Calculated properties

tetragonal Ti-Ir-Ga compound TiIrGa5 [P4/mmm] by DFT-r2SCAN => calculated electronic band gap E_g with SOC included 0.00 eV
orthorhombic AgI2Cl4 [Imm2] by r2SCAN+rVV10 => calculated electronic band gap E_g with SOC included 0.00 eV
tetragonal niobium platinum germanide (Nb9Pt4Ge) [I4/mcm] by DFT-r2SCAN => calculated electronic band gap E_g with SOC included 0.00 eV
tetragonal ordered In2.5Ga0.5S4 [I-4] by DFT-HSE06 => calculated electronic band gap E_g with SOC included 0.00 eV
SrAg4Bi2 [R-3m] by DFT-HSE06 => calculated electronic band gap E_g with SOC included 0.00 eV
tetragonal cerium tantalum nitride (Ce3Ta2N6) [I4/mmm] by DFT-r2SCAN => calculated electronic band gap E_g with SOC included 0.00 eV
tetragonal Sr-Sc-Bi compound SrScBi [I4/mmm] by r2SCAN+rVV10 => calculated electronic band gap E_g with SOC included 0.00 eV
La4HfAs5 [I4] by r2SCAN+rVV10 => calculated electronic band gap E_g with SOC included 0.00 eV
orthorhombic Sr-Ir-Pt-Ga compound Sr2IrPtGa4 [Amm2] by DFT-r2SCAN => calculated electronic band gap E_g with SOC included 0.00 eV
NiRh2Te4 [Fd-3m] by DFT-HSE06 => calculated electronic band gap E_g with SOC included 0.00 eV
orthorhombic scandium tantalum boride (ScTa4B6) [Cmmm] by DFT-r2SCAN => calculated electronic band gap E_g with SOC included 0.00 eV
orthorhombic Co-Ir compound Co3Ir [Cmmm] by DFT-r2SCAN => calculated electronic band gap E_g with SOC included 0.00 eV
cubic Sc-Ru-Pt-Ga compound ScRuPtGa [F-43m] by DFT-r2SCAN => calculated electronic band gap E_g with SOC included 0.00 eV
Ca2CI [P2/m] by DFT-HSE06 => calculated electronic band gap E_g with SOC included 0.00 eV
tetragonal La-Y-Bi compound La2YBi3 [I4/mmm] by DFT-HSE06 => calculated electronic band gap E_g with SOC included 0.00 eV
monoclinic NiTeSe3 [C2/m] by DFT-HSE06 => calculated electronic band gap E_g with SOC included 0.00 eV
Ta2CrMn3 [R-3m] by DFT-r2SCAN => calculated electronic band gap E_g with SOC included 0.00 eV
rhombohedral Y-Ir-Au compound Y4Ir2Au [R-3m] by DFT-r2SCAN => calculated electronic band gap E_g with SOC included 0.00 eV
tetragonal Cr-Pt-Ga compound Cr2Pt9Ga [P4/mmm] by DFT-r2SCAN => calculated electronic band gap E_g with SOC included 0.00 eV
hexagonal Ca-Hg-Sn compound CaHgSn [P6_3mc] by DFT-HSE06 => calculated electronic band gap E_g with SOC included 0.00 eV
hexagonal zirconium monotelluride [P-6m2] by DFT-HSE06 => calculated electronic band gap E_g with SOC included 0.00 eV
PtBe [Pm-3m] by DFT-r2SCAN => calculated electronic band gap E_g with SOC included 0.00 eV
La5AuGe3 [P-62m] by DFT-r2SCAN => calculated electronic band gap E_g with SOC included 0.00 eV
rhombohedral calcium silver antimonide (CaAg4Sb2) [R-3m] by DFT-HSE06 => calculated electronic band gap E_g with SOC included 0.00 eV
TlSe-type In0.5Ga0.5Se by DFT-HSE06 => calculated electronic band gap E_g with SOC included 0.00 eV
La3IrSn2 [Pnma] by DFT-HSE06 => calculated electronic band gap E_g with SOC included 0.00 eV
hexagonal Y-Pt-In compound YPt2In [P6_3/mmc] by DFT-r2SCAN => calculated electronic band gap E_g with SOC included 0.00 eV
orthorhombic hafnium iridium carbide (Hf3IrC) [Cmcm] by DFT-r2SCAN => calculated electronic band gap E_g with SOC included 0.00 eV
Y8CTe4S3 [R-3m] by DFT-HSE06 => calculated electronic band gap E_g with SOC included 0.00 eV
triclinic gallium bismide [P-1] by r2SCAN+rVV10 => calculated electronic band gap E_g with SOC included 0.00 eV
orthorhombic Pt-Zn-Al compound Pt3Zn2Al [Cmmm] by DFT-r2SCAN => calculated electronic band gap E_g with SOC included 0.00 eV
Hf2TiNiPd3As4 [Pm] by DFT-r2SCAN => calculated electronic band gap E_g with SOC included 0.00 eV